Simulation summary

r2SCAN+rVV10 predicts that Tl3PaU3S8 (R-3m) has a nearest-neighbour Pa–S distance of 2.75 Å, a nearest-neighbour U–S distance of 2.80 Å and a nearest-neighbour Tl–S distance of 3.23 Å. r2SCAN+rVV10 gives triclinic C10H5ClF2N2OS (P-1, #2) a nearest-neighbour H–N distance of 1.04 Å, a nearest-neighbour C–H distance of 1.08 Å, a nearest-neighbour C–O distance of 1.23 Å, a nearest-neighbour C–N distance of 1.31 Å, a nearest-neighbour C–F distance of 1.34 Å and a nearest-neighbour spacing d(C–C) of 1.36 Å. r2SCAN gives monoclinic magnesium platinum silicide Mg2PtSi2 (C2/m, #12) a nearest-neighbour spacing d(Si–Si) of 2.36 Å, a nearest-neighbour Pt–Si distance of 2.41 Å, a nearest-neighbour Mg–Si distance of 2.72 Å and a nearest-neighbour Mg–Pt distance of 2.75 Å. r2SCAN predicts that KCu7CdO2(SeO3)2Cl9 (C2/m) has a nearest-neighbour O–Se distance of 1.70 Å, a nearest-neighbour Cu–O distance of 1.89 Å, a nearest-neighbour Cu–Cl distance of 2.42 Å, a nearest-neighbour Cd–Cl distance of 2.59 Å and a nearest-neighbour K–Cl distance of 3.15 Å. r2SCAN predicts that cubic Sc2Ru3Sn5 intermetallic (I-43m, #217) has a nearest-neighbour Ru–Sn distance of 2.63 Å and a nearest-neighbour Sc–Ru distance of 2.88 Å. r2SCAN gives orthorhombic samarium plutonium nitride Sm2PuN4 (Pbam, #55) a nearest-neighbour Pu–N distance of 1.97 Å and a nearest-neighbour Sm–N distance of 2.39 Å. r2SCAN+rVV10 gives monoclinic FrPdPo (C2/m, #12) a nearest-neighbour Pd–Po distance of 2.70 Å and a nearest-neighbour Fr–Pd distance of 3.48 Å. r2SCAN+U gives triclinic potassium titanium oxide KTi8O16 (P-1, #2) a nearest-neighbour Ti–O distance of 1.91 Å and a nearest-neighbour K–O distance of 2.99 Å. r2SCAN predicts that monoclinic potassium sodium beryllium fluoride KNaBeF4 (P2_1/m, #11) has a nearest-neighbour Be–F distance of 1.53 Å, a nearest-neighbour Na–F distance of 2.31 Å and a nearest-neighbour K–F distance of 2.56 Å. r2SCAN+U predicts that monoclinic barium chromium fluoride BaCrF7 (P2_1/c, #14) has a nearest-neighbour Cr–F distance of 1.76 Å, a nearest-neighbour spacing d(F–F) of 1.96 Å and a nearest-neighbour Ba–F distance of 2.61 Å. r2SCAN gives Sc5Co4Ir (P4/mmm) a nearest-neighbour Sc–Co distance of 2.72 Å and a nearest-neighbour Sc–Ir distance of 2.77 Å. r2SCAN+rVV10 predicts that tetragonal Cs2BaI2Cl2 (I4/mmm, #139) has a nearest-neighbour Ba–Cl distance of 2.94 Å, a nearest-neighbour Ba–I distance of 3.38 Å and a nearest-neighbour Cs–I distance of 3.76 Å.